Simulation summary

1. YO(OH) (Pmn21): r2SCAN total magnetic moment per atom 0.00 Bohr magnetons per atom
2. KLiS2O7 (P2): HSE06 total magnetic moment per atom 0.00 Bohr magnetons per atom
3. MnFe2SnS6 (P-3m1): r2SCAN total magnetic moment per atom 0.00 Bohr magnetons per atom
4. Ag2SnTe2 (P63/mmc): r²SCAN+rVV10 total magnetic moment per atom 0.00 Bohr magnetons per atom
5. sodium hexabromorhenate (P42/mnm): r²SCAN+rVV10 total magnetic moment per atom 0.00 Bohr magnetons per atom
6. K11Cd2Sb5 (P-1): r²SCAN+rVV10 total magnetic moment per atom 0.00 Bohr magnetons per atom
7. K2Ni4P3 (Amm2): r²SCAN+rVV10 total magnetic moment per atom 0.00 Bohr magnetons per atom
8. rubidium hexafluoroscandate (P21/c): r2SCAN total magnetic moment per atom 0.00 Bohr magnetons per atom
9. Cs2HgMnCl6 (Fm-3m): r2SCAN total magnetic moment per atom 0.00 Bohr magnetons per atom
10. Ti2TaNb (Fm-3m): PBE total magnetic moment per atom 0.00 Bohr magnetons per atom
11. AcOs2P2 (I4/mmm): PBE total magnetic moment per atom 0.00 Bohr magnetons per atom
12. Li2Mn3O7 (C2/m): PBE+U total magnetic moment per atom 0.00 Bohr magnetons per atom
13. VOs (Pm-3m): PBE total magnetic moment per atom 0.05 Bohr magnetons per atom
14. TiTa2V6 (I41/amd): PBE total magnetic moment per atom 0.00 Bohr magnetons per atom
15. Ce3Fe2Al13 (P-4m2): r2SCAN (remark: the magnetic order is undecided) total magnetic moment per atom 0.05 Bohr magnetons per atom
16. KTbSe2 (R-3m): PBE (remark: 4f moments left out) total magnetic moment per atom 0.00 Bohr magnetons per atom
17. thorium oxyfluoride (C2/m): r2SCAN total magnetic moment per atom 0.00 Bohr magnetons per atom
18. Li3MgBi2 (I-42d): r2SCAN total magnetic moment per atom 0.00 Bohr magnetons per atom
19. Sc4Ru7Si2As4 (I4/mmm): r2SCAN total magnetic moment per atom 0.00 Bohr magnetons per atom
20. calcium selenide (P63/mmc): r2SCAN total magnetic moment per atom 0.00 Bohr magnetons per atom
21. AgBiSn2Se4 (Cmmm): r²SCAN+rVV10 total magnetic moment per atom 0.00 Bohr magnetons per atom
22. TmPt2Al (R-3m): PBE (remark: 4f moments left out) total magnetic moment per atom 0.00 Bohr magnetons per atom
23. ScZrAs (I4/mmm): r2SCAN total magnetic moment per atom 0.00 Bohr magnetons per atom
24. Na5BiO4 (Cm): r2SCAN total magnetic moment per atom 0.00 Bohr magnetons per atom